| Compound | Symmetry | Method | Result |
|---|---|---|---|
| PtRh5Se8 | F-43m | r²SCAN | mean atoms-in-molecules (AIM) charge on Pt -0.07 e; mean atoms-in-molecules (AIM) charge on Rh 0.27 e; mean atoms-in-molecules (AIM) charge on Se -0.16 e |
| AlB2-type TiB2 | P6/mmm, No. 191 | r²SCAN | interband imaginary permittivity ε″ at 3 eV 14; interband imaginary permittivity ε″ at 5 eV 8.9 |